Computed values

| crystal | symmetry | method | result |
|---|---|---|---|
| Mn<sub>2</sub>Al<sub>9</sub> | P2<sub>1</sub>/c | DFT (r2SCAN) | elastic constant (C11) 147 GPa; elastic constant (C12) 33.7 GPa; elastic constant (C13) 38.8 GPa; elastic constant (C22) 163 GPa; elastic constant (C23) 59.7 GPa; elastic constant (C33) 110 GPa |
| Ca<sub>2</sub>PdPt<sub>3</sub>Ga<sub>4</sub> | P-4m2 | DFT (r2SCAN) | elastic constant (C11) 118 GPa; elastic constant (C12) 90.2 GPa; elastic constant (C13) 112 GPa; elastic constant (C33) 150 GPa; elastic constant (C44) 36.2 GPa; elastic constant (C66) 25.2 GPa |
| ZrMnP | Pnma | DFT (r2SCAN) | elastic constant (C44) 125 GPa; elastic constant (C55) 103 GPa; elastic constant (C66) 153 GPa |
| Pt<sub>6</sub>Zn<sub>2</sub>B | Fm-3m | DFT (r2SCAN) | elastic constant (C11) 296 GPa; elastic constant (C12) 187 GPa; elastic constant (C44) 55.2 GPa |
| Sc(O<sub>2</sub>)(PO<sub>4</sub>) | P2<sub>1</sub>/c | DFT (r2SCAN) | elastic constant (C44) 18.2 GPa; elastic constant (C55) 15.8 GPa; elastic constant (C66) 16.0 GPa; elastic constant (C15) 2.6 GPa; elastic constant (C25) 2.6 GPa; elastic constant (C35) 4.8 GPa |
| Co<sub>3</sub>Cr<sub>4</sub>(PO<sub>4</sub>)<sub>6</sub> | P-1 | r²SCAN+U | elastic constant (C11) 337 GPa; elastic constant (C12) 83.1 GPa; elastic constant (C13) 77.6 GPa; elastic constant (C22) 232 GPa; elastic constant (C23) 112 GPa; elastic constant (C33) 212 GPa |
| C12H19NO3 | P1 | r²SCAN+rVV10 | elastic constant (C24) -0.4 GPa; elastic constant (C25) -0.5 GPa; elastic constant (C26) 0.5 GPa; elastic constant (C34) -2.1 GPa; elastic constant (C35) -0.3 GPa; elastic constant (C36) -1.4 GPa |
| RbCoC<sub>4</sub>O<sub>4</sub> | C2/c | DFT (r2SCAN) | elastic constant (C46) -0.4 GPa |